DFT results

crystal	symmetry	theory	direct optical absorption onset E_onset at 1 μm⁻¹ [eV]	calculated excess of the optical onset over the energy gap [eV]	direct optical absorption onset E_onset at 10 μm⁻¹ [eV]	direct optical absorption coefficient α at λ = 589 nm [per μm]	limiting efficiency of a 0.5-micrometre-thick solar cell based on the direct absorption spectrum [%]
C8H12Cl4N4S2Zn	P-1	r²SCAN+rVV10 shifted to the HSE06 gap	4.29	0.21	4.36	0.00	0.0
RbH2Cl	Pmmn	r²SCAN+rVV10 shifted to the HSE06 gap	6.92	0.08	7.08	0.00	0.0
(H3S)(BF4)	P-1	r²SCAN+rVV10 shifted to the HSE06 gap	9.01	0.07	9.26	0.00	0.0
C7H4Cl2N4	P21/c	r²SCAN+rVV10 shifted to the HSE06 gap	4.37	0.33	4.47	0.00	0.0
Tl3K2RbI6	C2/m	r²SCAN shifted to the HSE06 gap+SOC	3.45	0.09	3.87	0.00	1.5
SnMgCaO4	Imma	r²SCAN shifted to the HSE06 gap	4.50	0.28	5.47	0.00	0.0
KAuSe2O8	C2/m	r²SCAN shifted to the HSE06 gap	3.72	0.55	3.77	0.00	0.6
SiO2	R-3	r²SCAN shifted to the HSE06 gap	9.11	1.67	9.58	0.00	0.0
CrSeO3F	P-1	r²SCAN+U shifted to the HSE06 gap	4.32	0.19	5.29	0.00	0.0
ZnSr3O4	Cmmm	r²SCAN shifted to the HSE06 gap	3.78	0.27	4.71	0.00	0.6
RaPbI4	C2/m	r²SCAN+rVV10 shifted to the HSE06 gap	3.53	0.22	4.04	0.00	1.0
Rh2InLi3O6	C2/m	r²SCAN shifted to the HSE06 gap	3.72	0.10	4.20	0.00	0.5
C-type GaP3O9	-	r²SCAN shifted to the HSE06 gap	7.90	0.60	8.73	0.00	0.0
CuYS2	R-3m	r²SCAN+rVV10 shifted to the HSE06 gap	3.63	0.67	3.66	0.00	0.6
AlOCl	Pmmn	r²SCAN+rVV10 shifted to the HSE06 gap	7.65	0.23	8.31	0.00	0.0
Na5ClF4	C2/m	r²SCAN shifted to the HSE06 gap	6.93	0.86	7.98	0.00	0.0